Computed values

An O atom (bonded to 2 In, 1 Ga and 1 Zn at 1.86 to 2.43 Å) in amorphous InGaZnO4 (cooled at 270 K/ps) (defect-free, quenched sample 7) was studied in HSE06 on r2SCAN geometries (remark: such values missed their lab check; a learned potential made the glass), where its C_Q(¹⁷O) equals -3.72 MHz.